Compound  Symmetry  System  Theory  Remark  Result
InCu₅Gd  R-3m, No. 166  -  r2SCAN  the magnetic order is undecided  net magnetic moment 1.04 μB per atom
MgZn2-type Al₂Hf  -  (20-21) facet  r2SCAN  -  surface energy 1.78 J/m²
Mo₁₉Si₅B₁₆  Pmm2, No. 25  -  r2SCAN  -  density 8.13 g/cm³; energy above competing phases 29 meV/atom; cohesive energy 6.22 eV/atom; states at Fermi level 0.32 per eV per atom
AcSb₂  P4/nmm, No. 129  without spin polarization  r2SCAN  -  volume 33.9 Å³ per atom
Mn₃BaO₄  Cccm, No. 66  -  r2SCAN  -  formation energy -1.97 eV per atom
In4TeSe3  P3m1  -  r²SCAN+rVV10  -  formation energy -0.58 eV per atom
BaO₄  Immm, No. 71  -  r²SCAN+rVV10  -  density 4.08 g/cm³; energy above competing phases 92 meV/atom; cohesive energy 3.96 eV/atom; states at Fermi level 0.29 per eV per atom
GaPt₈As  P4/m, No. 83  (120) facet  r²SCAN+rVV10  -  surface energy 1.46 J/m²